Calculated properties

| formula | space group | functional | intrinsic resistivity at 300 K [micro-ohm cm] |
|---|---|---|---|
| YZrSnC | No. 186 | DFT-PBEsol | 18 |